Within r²SCAN+rVV10, the (10-10) Ni3Ca surface [No. 166] is found to have a surface energy of 1.75 J/m^2.
The (110) surface of antiperovskite Sr3PbO [Pm-3m] was studied in r2SCAN meta-GGA, where its surface energy equals 0.70 J/m^2.
Within r2SCAN meta-GGA, the (10-11) InPt2Y surface [No. 194] is found to have a surface energy of 1.36 J/m^2.
Within r2SCAN meta-GGA, the (310) Al2Nb3N surface [No. 213] is found to have a surface energy of 2.34 J/m^2.
Within r2SCAN meta-GGA, the (010) TiHf5C5 surface [No. 12] is found to have a surface energy of 1.70 J/m^2.
the (110) Si2CN4 surface [No. 41] was studied in r²SCAN+rVV10 (remark: perhaps lowered by a distortion), where its surface energy equals 1.57 J/m^2.
Within r2SCAN meta-GGA, the (110) surface of Cu2InBSe4 [I-4] is found to have a surface energy of 0.35 J/m^2.
the (116) Zn3Ni4Ge surface [No. 139] (no spin) was studied in r2SCAN meta-GGA, where its surface energy equals 1.53 J/m^2.
Within r²SCAN+rVV10, the (001) face of Li2GeS3 (lithium metathiogermanate) [No. 9] is found to have a surface energy of 0.59 J/m^2.
The (20-3) surface of Sr3CaTi4O12 [C2] was studied in r2SCAN meta-GGA, where its surface energy equals 1.10 J/m^2.
The (230) surface of MgGa2SiN4 [Pmn21] was studied in r2SCAN meta-GGA, where its surface energy equals 1.91 J/m^2.
The (110) surface of CdBeSe2 [I-42d] was studied in r2SCAN meta-GGA, where its surface energy equals 0.43 J/m^2.